Calculated properties

MS-B86bl gives ScAgSe2 (P-421m) (remark: doubtful: it includes the strain energy of another functional's geometry) a formation energy of -1.06 eV per atom.
DFT (PBEsol) predicts that V3In (P63/mmc) has an average volume per atom of 15.1 A^3/atom.